We ran GGA-PBEsol on monoclinic (P21/c) HfO2 with In on 6.25% of the cation sites and compensating vacancies on 1.56% of the O sites (clamped to the polar phase's (001) plane at +2% biaxial strain, in its own lowest orientation, one quasi-random Hf30In2O63 cell) (remark: not checked against measurements) and found that its ε<sub>r</sub>^S (static, mean) is 17.9, its strain-clamped static permittivity along the film normal, with both the long axis and the twofold axis in the plane of the film is 20.3, its one third of the trace of the optical dielectric tensor is 4.90, its minimum principal value of the static relative permittivity tensor at fixed strain is 15.1, its intermediate principal static dielectric constant at constant strain is 18.4 and its largest principal low-frequency dielectric constant, clamped (fixed strain) is 20.4.
When gaseous MoCl4(OtBu)⁺ (rearranged, cation of: (tert-butoxo)tetrachloromolybdenum) is calculated with ωB97M-V//ωB97X-D3(BJ), the multiplicity of the most stable spin state is 1.
We ran r2SCAN+rVV10//rev-vdW-DF2 on CH<sub>3</sub>C(CH)CH<sub>2</sub> adsorbed on the Al-terminated Al<sub>3</sub>Ta(110) surface (remark: the same calculation in rev-vdW-DF2 missed its lab check) and found that its ΔE<sub>form</sub> (ref. CH<sub>4</sub>(g) and H<sub>2</sub>(g)) is 4.30 eV.
When a 2-atom Ag cluster on α-cristobalite SiO2(101) with 4.9 single silanols per nm² (unreacted with the surface) is calculated with r2SCAN+rVV10 (remark: this method missed its lab check; the flat form isn't level), the energy of the heaped or upright form less the flat-lying form is -0.01 eV.
When the gas-phase dissociation SiH2(SMe) → SiH2 + SMe is calculated with ωB97M-V//ωB97X-D3(BJ) (remark: not checked against measurements), the 0 K bond dissociation energy is 2.60 eV.
When decomposition of surface-bound CCN to surface CN and a C adatom on Si-terminated tetragonal WSi<sub>2</sub>(112) is calculated with harmonic transition-state theory on rev-vdW-DF2 (remark: this method missed its lab check on barriers), the lg(k<sub>fwd</sub>/s⁻¹) at 200 °C is -4.4, the lg(k<sub>fwd</sub>/s⁻¹) at 300 °C is -1.3 and the lg(k<sub>fwd</sub>/s⁻¹) at 400 °C is 0.9.
We ran ωB97M-V/C-PCM//B3LYP-D4 on the aqueous cleavage of the Si-O bond of Si(CH3)2F-OSiH3 (a cluster model of a low-k organosilicate) by water (3 further explicit waters, in pure water, associative path) (remark: this method missed its lab check) and found that its Gibbs energy change ΔG for forming the prereaction complex from the separated reactants at 25 °C is 33.9 kJ/mol, its free energy of TS1 with respect to the isolated reactants at 25 °C (Si–O formation with 2 H transfers) is 116.6 kJ/mol, its ΔG of the adduct intermediate with respect to the separate reactants at 25 °C is 104.4 kJ/mol and its product-complex free energy at 25 °C, referenced to the free reactants is 32.6 kJ/mol.
When adsorbed W(N(CH<sub>3</sub>)<sub>2</sub>) on W(110) is calculated with rev-vdW-DF2, the shortest adsorbate-surface W-W bond length is 2.48 angstrom, the d<sub>min</sub>(N–W), adsorbate N to surface W is 2.22 angstrom, the d_W–N of the adsorbed species is 2.12 angstrom and the d_C–N of the adsorbed species is 1.48 angstrom.
We ran LAK on r2SCAN geometries on an O atom (bonded to 2 In and 2 Zn at 1.97 to 2.41 Å) in amorphous InGaZnO<sub>4</sub> with a low mass density of 5.53 g cm⁻³ (quenched, defect-free, sample ID 7) (remark: such values missed their lab check; a learned potential made the glass) and found that its ¹⁷O quadrupole coupling constant (C_Q) is -1.46 MHz.
We ran HSE06-D3(BJ)//r2SCAN+rVV10 on a full inhibitor layer of (dimethylamino)trimethylsilane (bound by SiMe3(NMe2) + H* → SiC3H9* + C2H7N) on a-MoO<sub>3</sub> surface (4.1 OH nm⁻²) representing the native oxide of molybdenum (in-plane cell area 1.46 nm², areal density of 2.7 molecules/nm²) (remark: r2SCAN+rVV10 missed its lab check on layers' densities and losses; one patch of a glass that a learned potential made) and found that its average reaction energy per molecule is -0.92 eV and its reaction energy of re-inserting the least stable molecule into the layer is -0.60 eV.
When gaseous AlPhCl2 (name: dichloro(phenyl)aluminium) is calculated with binary-encounter-Bethe (BEB) theory on Hartree-Fock orbitals with an ωB97M-V threshold (remark: not checked against measurements), the total electron ionization (EI) cross-section maximum is 20.6 Å² and the electron energy at the ionization cross section maximum is 72 eV.
When the reaction Al* + 3 F* + 2 Al(CH3)3(g) → Al vacancy + 3 AlF(CH3)2(g) at a top Al atom (originally bonded to 3 F and 3 O) on fluorinated α-Al<sub>2</sub>O<sub>3</sub> (0001) surface with an F coverage of 10.2 nm⁻² (1.37 nm² cell of a rebuilt version of the surface) is calculated with ωB97M-V//r2SCAN+rVV10 (remark: r2SCAN+rVV10 missed its lab check on which materials etch; the starting site has a lower form; the surface has many rebuilt forms, and lower ones may exist), the overall energy of reaction per atom etched is 4.02 eV.